Calculated properties

According to DFT-r2SCAN, tetragonal intermetallic Ca3Al (space group P4/mmm) (on the lattice of Ca3Mg) (remark: doubtful) has a density of states N(E) averaged over approximately E_F ± 0.2 eV of 1.215 states/eV per atom.

According to SCAN, tetragonal iron hafnium silicide Fe4HfSi3 (space group P4/mmm) (-1% biaxial strain in the (001) plane) (remark: doubtful: the average over energy may be far from the value at the Fermi level itself, and can even change the other way) has a density of states N(E) averaged over approximately E_F ± 0.2 eV of 0.256 states/eV per atom.

At the DFT-PBEsol level, cubic lanthanum yttrium oxide La3YO (space group Pm-3m) (at 0.5 GPa) shows a density of states N(E) averaged over approximately E_F ± 0.2 eV of 0.835 states/eV per atom.

At the DFT (LDA) level, MgLaNi2Sb2 (space group P-3m1) shows a density of states N(E) averaged over approximately E_F ± 0.2 eV of 0.502 states/eV per atom.

According to optB86b-vdW, Ba2AuIn3 (space group Cm) (+3% biaxial strain in the (001) plane, other dimensions held) has a density of states N(E) averaged over approximately E_F ± 0.2 eV of 0.659 states/eV per atom.

At the DFT (LDA) level, hexagonal vanadium sulfide VS (space group P-6m2) shows a density of states N(E) averaged over approximately E_F ± 0.2 eV of 0.703 states/eV per atom and a ⟨v_F⟩ of 3.683 10⁵ m/s.

According to DFT-HSE06, CeFeGe3 (space group I4mm) (-2% uniaxial strain along [001]) has a density of states N(E) averaged over approximately E_F ± 0.2 eV of 0.338 states/eV per atom, a strain energy of 3.527 meV atom⁻¹ and a σ_uniaxial (tensile > 0) of -3.252 GPa.

According to DFT-PBEsol, tetragonal lanthanum cadmium silicide LaCdSi (space group I41md) (on the lattice of LaAgSi) has a density of states N(E) averaged over approximately E_F ± 0.2 eV of 0.663 states/eV per atom.

At the DFT-r2SCAN level, NiAs-type ScTe (+2% uniaxial strain along [1-100], other dimensions held) shows a density of states N(E) averaged over approximately E_F ± 0.2 eV of 0.800 states/eV per atom, a strain energy of 3.186 meV atom⁻¹ and a σ_uniaxial (tensile > 0) of 1.804 GPa.

At the vdW-DF-C09 level, rhombohedral intermetallic YNiAgZn (space group R3m) shows a density of states N(E) averaged over approximately E_F ± 0.2 eV of 0.576 states/eV per atom and a ⟨v_F⟩ of 5.126 10⁵ m/s.

According to DFT-PBEsol, PdPtNi2GeSi (space group P4mm) (-2.4% uniaxial strain along [110], other dimensions held) has a density of states N(E) averaged over approximately E_F ± 0.2 eV of 0.175 states/eV per atom, a strain energy of 8.180 meV atom⁻¹ and a σ_uniaxial (tensile > 0) of -8.841 GPa.

According to DFT-r2SCAN, trigonal gold zirconium phosphide Au2ZrP2 (space group P-3m1) has a density of states N(E) averaged over approximately E_F ± 0.2 eV of 0.121 states/eV per atom.

At the HSE03+SOC level, trigonal intermetallic BaLa (space group P-3m1) shows a density of states N(E) averaged over approximately E_F ± 0.2 eV of 1.412 states/eV per atom, a Hill-averaged shear modulus G_H of 7.12 GPa, an isotropic Young's modulus in the Voigt–Reuss–Hill (VRH) scheme of 18.40 GPa, a second-order elastic constant C11 of 27.15 GPa, a second-order elastic constant C12 of 12.71 GPa and a second-order elastic constant C13 of 5.23 GPa.

At the DFT-PBEsol level, TiInSeS (space group R3m) shows a density of states N(E) averaged over approximately E_F ± 0.2 eV of 0.528 states/eV per atom, a ⟨v_F⟩ of 4.039 10⁵ m/s, a Hill-averaged shear modulus G_H of 17.85 GPa, an isotropic Young's modulus in the Voigt–Reuss–Hill (VRH) scheme of 47.70 GPa, a second-order elastic constant C11 of 103.3 GPa and a second-order elastic constant C12 of 42.88 GPa.

At the BEEF-vdW level, hexagonal intermetallic VAuGa (space group P-62m) (remark: not the ground state) shows a density of states N(E) averaged over approximately E_F ± 0.2 eV of 1.038 states/eV per atom, a spin polarization near E_F of 74.56 % and a largest local spin magnetic moment μ_spin of 2.187 Bohr magnetons.

At the r²SCAN+SOC level, monoclinic zirconium titanium selenide ZrTiSe4 (space group C2/m) shows a density of states N(E) averaged over approximately E_F ± 0.2 eV of 0.108 states/eV per atom.

According to DFT-PBEsol, HfCuGe (space group P63mc) (on the lattice of HfCuSn) has a density of states N(E) averaged over approximately E_F ± 0.2 eV of 0.375 states/eV per atom.

At the DFT-HSE06 level, V4MoAl (space group P4/mmm) (at 6 GPa) shows a density of states N(E) averaged over approximately E_F ± 0.2 eV of 0.523 states/eV per atom.

According to HSEsol, tetragonal intermetallic Pt5Li (space group P4/mmm) has a density of states N(E) averaged over approximately E_F ± 0.2 eV of 0.873 states/eV per atom.

At the r²SCAN+rVV10 level, tetragonal intermetallic Au6Cu (space group P4/mmm) shows a density of states N(E) averaged over approximately E_F ± 0.2 eV of 0.256 states/eV per atom.

At the MS-B86bl level, tetragonal intermetallic CdPdAu6 (space group I4/mmm) (remark: doubtful) shows a density of states N(E) averaged over approximately E_F ± 0.2 eV of 0.307 states/eV per atom.

At the TM level, orthorhombic lanthanum iridium boride LaIr2B2 (space group Fddd) shows a density of states N(E) averaged over approximately E_F ± 0.2 eV of 0.433 states/eV per atom.

According to r²SCAN-L, cubic intermetallic Ni3PdIn4 (space group Im-3m) (remark: doubtful) has a density of states N(E) averaged over approximately E_F ± 0.2 eV of 0.415 states/eV per atom.

According to DFT-PBEsol, cubic lanthanum aluminum oxide La3AlO (space group Pm-3m) (+3.38% shear strain between [110] and [001]) has a density of states N(E) averaged over approximately E_F ± 0.2 eV of 0.628 states/eV per atom, a strain energy of 2.794 meV atom⁻¹ and a shear stress component of 1.146 GPa.